Simulation summary

Q: What does LAK ΔSCF on r2SCAN geometries give for an O atom (bonded to 2 Hf at 1.95 to 1.97 Å with an angle of 108°; 2.7 Å from the defect's centre; 4.3 Å into the monoclinic HfO2(010) from the electrode's outer plane) at interstitial O (2.1 Å into the monoclinic HfO2(010) from the electrode's outer plane) in a stack of HfO₂ (monoclinic, (010) orientation) between TiN(001) electrode layers (remark: atoms' shifts narrowly missed their lab check; one small model of the interface; the stack has a lower, rebuilt form; includes a wider rearrangement of the stack; atoms move off their sites)?
A: The O 1s binding energy shift with respect to the same atom without the defect is -0.70 eV.

Q: What does r2SCAN ΔSCF on HSE06 geometries give for an O atom (bonded to 1 Al at 1.70 Å and 1 Hf at 1.90 Å with an angle of 148°; 5.2 Å from the defect's centre; 0.6 Å into the amorphous Al2O3 from the interface) at interstitial H (charge -1; 0.1 Å into the amorphous HfO2 from the interface) in a stack of amorphous HfO2 on amorphous Al2O3 (remark: atoms' shifts narrowly missed their lab check; one small model of the interface; includes a wider rearrangement of the stack)?
A: The O 1s binding energy shift with respect to the same atom without the defect is -0.85 eV.

Q: What does PBEsol ΔSCF on r2SCAN+rVV10 geometries give for an O atom (bonded to Ti of the surface) of the adsorbed product of the step RuO4 → RuO3* + O* on pristine TiN(100) (coverage 0.86 per nm²) (remark: not checked against measurements; may be in another magnetic state; the product may have lower forms)?
A: The ΔE_B(O 1s) relative to Ru-bonded O in RuO₄ gas with the surface's pre-adsorption work function added is -7.60 eV.

Q: What does LAK ΔSCF on r2SCAN geometries give for an O atom (of a hydroxyl; neighbours Zn at 2.00 Å (which has 3 O), Zn at 2.01 Å (4 O), Zn at 2.02 Å (4 O); H at 1.021 Å; 1.02 Å from the defect) at interstitial H (charge -1; as a hydroxyl; nearest metals Zn at 2.4 Å, Zn at 2.5 Å, Zn at 2.5 Å, Zn at 2.6 Å and Zn at 2.7 Å) in amorphous In-Zn oxide (In:Zn = 1:5) (remark: a learned potential made the glass; metals trap two of the electrons, and in HSE06 such forms are almost never as stable as charge +1; includes a lasting rearrangement of the glass; without the cell's charged background, about 0.2 eV higher per unit of positive charge)?
A: The O 1s core-level shift (CLS) from the mean O binding energy in the pristine film is 1.00 eV.

Task: estimate the r2SCAN ΔSCF result for an O atom (neighbours Ga at 1.92 Å (which has 5 O), In at 2.12 Å (5 O), In at 2.22 Å (5 O), In at 2.43 Å (6 O)) in amorphous oxide with a metal composition of In:Ga:Zn = 10:1:1 (defect-free, quenched sample 2) (remark: not checked against measurements; a learned potential made the glass).
Answer: O 1s core-level shift (CLS) from the mean O binding energy in the pristine film 0.26 eV

Task: estimate the HSE06 ΔSCF on r2SCAN geometries result for an O atom (neighbours Zn at 1.95 Å (which has 4 O), Zn at 2.13 Å (4 O), In at 2.18 Å (5 O), In at 2.30 Å (6 O); 2.21 Å from the defect) at an O vacancy (charge +2; the missing O was bonded to 1 In and 4 Zn; nearest metals Zn at 2.0 Å, Zn at 2.0 Å, In at 2.3 Å, Zn at 2.8 Å and Zn at 2.9 Å) in amorphous In-Zn-O with In:Zn = 1:3 (remark: not checked against measurements; a learned potential made the glass; without the cell's charged background, about 0.2 eV higher per unit of positive charge).
Answer: O 1s core-level shift (CLS) from the mean O binding energy in the pristine film 0.25 eV

Task: estimate the r2SCAN ΔSCF result for the N_O–Al_In complex in bixbyite In₂O₃ (space group Ia3̄) (charge +1, on the In site with 6 O at 2.13 to 2.23 Å, atom: O with 1 N at 1.60 Å, 1 Al at 2.01 Å and 2 In at 2.38 to 2.40 Å, 1.6 Å from the defect) (remark: such values missed their lab check).
Answer: ΔE_B(O 1s) relative to the perfect crystal 1.57 eV, initial-state contribution to the O 1s core-level shift relative to the perfect crystal 1.61 eV and final-state relaxation contribution to the O 1s BE shift from the perfect-lattice value -0.04 eV

Q: What does r2SCAN ΔSCF on r2SCAN+rVV10 geometries give for an O atom (in C2H8NOSi; bonded to H and Si; accepting an H bond from O, donating an H bond to O) of the adsorbed product of the step O-SiH(NMe2)2* + H2O → O-SiH(NMe2)(OH)* + HNMe2 (earlier: SiH(NMe2)3 binds at O-H and loses NMe2 as HNMe2) on amorphous SiO2 with 4.1 OH per nm² (coverage 0.69 per nm²) (remark: not checked against measurements; one small patch, and a learned potential made the glass; the surface is metastable, as it has a lower form; the product may have lower forms)?
A: The O 1s core-level shift with respect to O bound to 2 H atoms in gaseous H₂O is -1.84 eV, the initial-state O 1s chemical shift referenced to O bonded to 2 H atoms in the free H₂O molecule is 0.42 eV and the O 1s core-level shift minus its initial-state part, relative to O bonded to 2 H in gas-phase H₂O is -2.26 eV.

Task: estimate the LAK ΔSCF on r2SCAN geometries result for an O atom (neighbours Ga at 1.91 Å (which has 4 O), Ga at 1.95 Å (6 O), In at 2.15 Å (4 O); 2.25 Å from the defect) at an O vacancy holding one H (charge +1; as H on metal; the missing O was bonded to 2 In and 1 Ga; nearest metals Ga at 1.9 Å, In at 2.0 Å, In at 2.1 Å, Ga at 3.4 Å and In at 3.6 Å) in amorphous In-Ga oxide (In:Ga = 2:1) (remark: not checked against measurements; a learned potential made the glass; without the cell's charged background, about 0.2 eV higher per unit of positive charge).
Answer: O 1s core-level shift (CLS) from the mean O binding energy in the pristine film 0.03 eV

Q: What does r2SCAN ΔSCF on HSE06 geometries give for an O atom (bonded to 3 Al at 1.85 to 1.90 Å; 2.4 Å from the defect's centre; 1.3 Å into the amorphous Al2O3 from the interface at the N face (000-1) of Al0.25Ga0.75N) at an O vacancy (charge +1; spin moment 1 μB; 3.2 Å into the amorphous Al2O3 from the interface at the N face (000-1) of Al0.25Ga0.75N) in a stack of Al₂O₃ on (0001) Al₀.₂₅Ga₀.₇₅N (remark: atoms' shifts narrowly missed their lab check; one small model of the interface; the glass has partly ordered; the mean of any spin-split line)?
A: The O 1s chemical shift from the average binding energy in the bulk-like region of the amorphous Al₂O₃ in the absence of the defect is 0.84 eV.

Q: What does r2SCAN ΔSCF give for the O atom (of those within 4 Å) whose 1s level changes most at an O vacancy (charge 0) in amorphous InGaZnO4 of low density (4.75 g/cm³) (remark: not checked against measurements; a learned potential made the glass; some sites aren't minima in HSE06; some sites include a lasting rearrangement of the glass)?
A: The O 1s core-level shift (CLS) averaged over 30 sites and referenced to the mean O binding energy in the defect-free film is -0.19 eV, the E_b(O 1s, lowest of 30 sites) − E_b(O 1s, defect-free film mean) is -1.01 eV, the ΔBE(O 1s) relative to the O mean in the defect-free film (max of 30 sites) is 0.66 eV, the 1σ spread of the O 1s core-level binding-energy shift over 30 sites is 0.47 eV, the relative O 1s binding energy (O mean in the defect-free film set to zero), mean across the 5 sites with 2 In + 1 Ga coordination is -0.30 eV and the relative O 1s binding energy (O mean in the defect-free film set to zero), mean across the 5 sites with 2 In + 1 Zn coordination is -0.50 eV.

Task: estimate the HSE06 ΔSCF on r2SCAN geometries result for an O atom (neighbours In at 2.06 Å (which has 5 O), In at 2.09 Å (5 O), In at 2.11 Å (5 O)) in amorphous oxide with a metal composition of In:Ga:Zn = 4:1:1 (defect-free, quenched sample 1) (remark: not checked against measurements; a learned potential made the glass).
Answer: O 1s core-level shift (CLS) from the mean O binding energy in the pristine film -0.47 eV

Task: estimate the r2SCAN ΔSCF result for an O atom (neighbours In at 2.11 Å (which has 5 O), In at 2.16 Å (5 O), In at 2.25 Å (5 O), In at 2.37 Å (5 O); 2.83 Å from the defect) at an O vacancy holding one H (charge +1; as H on metal; the missing O was bonded to 4 In; nearest metals In at 2.1 Å, In at 2.2 Å, In at 2.3 Å, In at 3.0 Å and Ga at 3.3 Å) in amorphous In-Ga-O with In:Ga = 3:1 (remark: not checked against measurements; a learned potential made the glass; without the cell's charged background, about 0.2 eV higher per unit of positive charge).
Answer: O 1s core-level shift (CLS) from the mean O binding energy in the pristine film 0.03 eV

Task: estimate the r2SCAN ΔSCF on r2SCAN+rVV10 geometries result for an O atom (in O2Ru; bonded to Ru, and to 3 Mo of the surface; one of 2 alike) of reacted RuO4 (split into ORu (on Mo) and 3 × O (on Mo)) on Mo(110) (clean surface) (coverage 0.89 per nm²) (remark: not checked against measurements; other products may be lower).
Answer: ΔE_B(O 1s) relative to Ru-bonded O in RuO₄ gas with the surface's pre-adsorption work function added -4.14 eV, initial-state contribution to the O 1s core-level shift relative to O bonded to Ru in gas-phase RuO₄, with the work function of the adsorbate-free surface added -1.26 eV and final-state contribution to the O 1s core-level shift relative to O bonded to Ru in gas-phase RuO₄, with the work function of the adsorbate-free surface added -2.88 eV

Q: What does r2SCAN ΔSCF on HSE06 geometries give for the mean line of the regular O atoms inside the amorphous Al2O3 in a stack of a-Al₂O₃/a-InGa₃Zn₂O₈ stack (remark: one small model of the interface; includes this model's interface dipole)?
A: The ΔBE(O 1s) vs. the amorphous InGa₃Zn₂O₈ interior mean is 0.21 eV.

Q: What does r2SCAN ΔSCF give for an O atom (neighbours Ga at 1.85 Å (which has 3 O), In at 2.10 Å (5 O), In at 2.22 Å (6 O); 2.73 Å from the defect) at an O vacancy holding one H (charge +1; as H on metal; the missing O was bonded to 1 In, 1 Ga and 1 Zn; nearest metals Ga at 1.7 Å, Zn at 1.9 Å, In at 2.9 Å, Zn at 3.5 Å and Ga at 3.5 Å) in amorphous oxide with a metal composition of In:Ga:Zn = 1:2:1 (remark: not checked against measurements; a learned potential made the glass; includes a lasting rearrangement of the glass; without the cell's charged background, about 0.2 eV higher per unit of positive charge)?
A: The O 1s core-level shift (CLS) from the mean O binding energy in the pristine film is 0.02 eV.

Q: What does LAK ΔSCF on r2SCAN geometries give for an O atom (bonded to 1 Si at 1.59 Å and 1 Pt at 2.00 Å with an angle of 132°; 1.8 Å into the amorphous SiO2 from the electrode's outer plane) in a stack of amorphous SiO2 between Pt(111) electrodes (remark: atoms' shifts narrowly missed their lab check; one small model of the interface; the stack has a lower, rebuilt form; the shift's zero is unsure by a few tenths of an eV)?
A: The O 1s BE shift (reference: mean peak position in amorphous SiO₂, 3–5.5 Å from the metal) is -2.77 eV.

Q: What does HSE06 ΔSCF on r2SCAN geometries give for an O atom (of a hydroxyl; neighbours Ga at 1.98 Å (which has 5 O), Ga at 2.04 Å (5 O), In at 2.44 Å (5 O); H at 1.001 Å; 1.0 Å from the defect) at interstitial H (charge -1; as a hydroxyl; nearest metals Ga at 2.4 Å, Ga at 2.5 Å, Ga at 2.5 Å, Ga at 2.8 Å and In at 2.9 Å) in amorphous In-Ga-O with In:Ga = 1:1 (remark: a learned potential made the glass; it may ionize in a larger cell; metals trap two of the electrons, and in HSE06 such forms are almost never as stable as charge +1; includes a lasting rearrangement of the glass; without the cell's charged background, about 0.2 eV higher per unit of positive charge)?
A: The O 1s core-level shift (CLS) from the mean O binding energy in the pristine film is 0.77 eV.

Q: What does r2SCAN ΔSCF on HSE06 geometries give for an O atom (bonded to 2 Ga at 1.85 to 1.86 Å and 1 Hf at 2.12 Å; 0.1 Å into the GaAs from the interface) in a stack of HfO2 on Ga-terminated GaAs(001) (remark: atoms' shifts narrowly missed their lab check; one small model of the interface; includes this model's interface dipole)?
A: The ΔBE(O 1s) vs. the amorphous HfO₂ interior mean is -0.16 eV.

Q: What does HSE06 ΔSCF give for an O atom (bonded to 2 Si at 1.57 to 1.58 Å with an angle of 156°; 3.8 Å from the defect's centre; 2.8 Å into the amorphous SiO2 from the interface at the Si face (0001) of 4H-SiC) at a Si dangling bond (backed by three C) with added F (charge 0; 0.1 Å into the amorphous SiO2 from the interface at the Si face (0001) of 4H-SiC) in a stack of SiO2 on the polar faces of 4H-SiC (model 3) (remark: atoms' shifts narrowly missed their lab check; one small model of the interface)?
A: The O 1s binding energy shift with respect to the same atom without the defect is -0.05 eV.

Task: estimate the RPBE ΔSCF on r2SCAN+rVV10 geometries result for an O atom (in C2H3O; bonded to C, and to Ir of the surface) of reacted acetic acid (split into C2H3O (on Ir and O) and OH (on Ir)) on Ir(111), with a quarter layer of O in fcc hollows (2×2) (coverage 0.98 per nm²) (remark: not checked against measurements; other products may be lower).
Answer: ΔE_B(O 1s) relative to C-bonded O in AcOH gas with the surface's pre-adsorption work function added -1.40 eV

Q: What does HSE06 ΔSCF give for an O atom (bonded to 1 Hf at 2.00 Å and 2 In at 2.18 to 2.29 Å; 0.3 Å into the InAs from the interface) in a stack of HfO₂ on the In-terminated (001) face of InAs (remark: atoms' shifts narrowly missed their lab check; one small model of the interface; includes this model's interface dipole)?
A: The ΔBE(O 1s) vs. the amorphous HfO₂ interior mean is -1.24 eV.

Q: What does r2SCAN ΔSCF give for an O atom (bonded to 3 Hf at 2.02 to 2.07 Å; 4.0 Å into the amorphous HfO2 from the electrode's outer plane) in a stack of amorphous HfO2 between W(110) electrodes with 6.2 more O per nm² (remark: atoms' shifts narrowly missed their lab check; one small model of the interface; the stack has a lower, rebuilt form; the shift's zero is unsure by a few tenths of an eV)?
A: The O 1s BE shift (reference: mean peak position in amorphous HfO₂, 3–5.5 Å from the metal) is 0.10 eV.

Q: What does HSE06 ΔSCF on r2SCAN+rVV10 geometries give for a surface O atom (bonded to 2 La, and to Zr of the adsorbate; level with the adsorbate-free surface's top heavy atom) beside the adsorbed product of the step O-H* + ZrCp(NMe2)3 → O-Zr(C5H5)(NMe2)2* + HNMe2 on hydroxylated hexagonal La2O3(0001), with 10.0 OH per nm² (coverage 0.83 per nm²) (remark: its lab check passed, but had no case like this; one of several forms of this termination; the surface is metastable, as it has a lower form; the substrate's O line converged slowly; the product may have lower forms; a little less sure, as it converged slowly)?
A: The O 1s CLS relative to the substrate component is 0.62 eV.

Q: What does HSE06 ΔSCF on r2SCAN+rVV10 geometries give for an O atom (in MoO2; bonded to Mo, and to Ti of the surface) of the adsorbed product of the step MoO2Cl* → MoO2* + Cl* (earlier: MoO2Cl2 dissociates at its bond to Cl) on clean anatase TiO₂(101) surface (coverage 0.86 per nm²) (remark: not checked against measurements; the product may have lower forms)?
A: The E_B(O 1s) − E_B(O 1s, O bonded to Mo in MoO₂Cl₂ gas) is -2.55 eV.

Task: estimate the PBEsol ΔSCF on HSE06 geometries result for an O atom (bonded to 2 Si at 1.61 to 1.62 Å with an angle of 157°; 4.7 Å into the amorphous SiO2 from the interface) in a stack of SiO2 on Si(001) (model 3) (remark: atoms' shifts narrowly missed their lab check; one small model of the interface).
Answer: ΔBE(O 1s) vs. the amorphous SiO₂ interior mean 0.13 eV, initial-state contribution to the O 1s core-level shift relative to the mean line inside the amorphous SiO₂ 0.19 eV and final-state screening component of the O 1s XPS shift from the mean line in the bulk-like region of the amorphous SiO₂ -0.06 eV

Q: What does HSE06 ΔSCF on r2SCAN geometries give for B_Mg in B1 MgO (charge +1, atom: O with 1 B at 1.41 Å and 4 Mg at 2.17 to 2.25 Å, 1.4 Å from the defect) (remark: such values missed their lab check)?
A: The ΔE_B(O 1s) relative to the perfect crystal is 2.37 eV.

Task: estimate the LAK ΔSCF on r2SCAN geometries result for an O atom (neighbours Ga at 1.86 Å (which has 4 O), Ga at 1.90 Å (5 O), In at 2.14 Å (6 O)) in amorphous oxide with a metal composition of In:Ga:Zn = 2:2:1 (defect-free, quenched sample 6) (remark: not checked against measurements; a learned potential made the glass).
Answer: O 1s core-level shift (CLS) from the mean O binding energy in the pristine film 0.16 eV

Task: estimate the PBEsol ΔSCF on r2SCAN+rVV10 geometries result for an O atom (in a molecule with no bond to the surface; bonded to C; accepting an H bond from O) of intact adsorbed CF3COOH on a-Al₂O₃ functionalized with OH at 7.2 groups/nm² (coverage 0.90 per nm²) (remark: not checked against measurements; one small patch, and a learned potential made the glass; the surface is metastable, as it has a lower form; at best metastable, as a reacted form is lower).
Answer: E_B(O 1s) − E_B(O 1s, O bonded to C in CF₃COOH gas) -1.76 eV

Task: estimate the r2SCAN ΔSCF result for an O atom (neighbours In at 2.17 Å (which has 5 O), In at 2.19 Å (6 O), In at 2.26 Å (5 O), In at 2.28 Å (5 O)) in amorphous In-Zn-O with In:Zn = 5:1 (defect-free, quenched sample 1) (remark: not checked against measurements; a learned potential made the glass).
Answer: O 1s core-level shift (CLS) from the mean O binding energy in the pristine film 0.28 eV

Task: estimate the HSE06 ΔSCF on r2SCAN+rVV10 geometries result for an O atom (in C8H11O2Si; bonded to C and Si; one of 2 alike) of the adsorbed product of the step N-H* + SiPh(OMe)3 → N-SiPh(OMe)2* + MeOH on NH₂- and NH-covered beta-phase Si₃N₄(0001) (6.0 and 6.0 per nm², respectively) (coverage 0.67 per nm²) (remark: not checked against measurements; the product may have lower forms).
Answer: core-level O 1s binding-energy shift (relative to O bonded to C and Si in gaseous SiPh(OMe)3) -1.37 eV

Q: What does r2SCAN ΔSCF give for an O atom (neighbours Zn at 2.00 Å (which has 4 O), Zn at 2.03 Å (4 O), In at 2.08 Å (4 O), In at 2.20 Å (5 O); 2.93 Å from the defect) at an O vacancy (charge 0; the missing O was bonded to 2 In and 2 Zn; nearest metals Zn at 1.8 Å, In at 1.9 Å, Zn at 2.2 Å, In at 2.5 Å and In at 2.9 Å) in amorphous In-Ga-Zn oxide (In:Ga:Zn = 2:1:2) (remark: not checked against measurements; a learned potential made the glass; it may ionize in a larger cell)?
A: The O 1s core-level shift (CLS) from the mean O binding energy in the pristine film is 0.46 eV.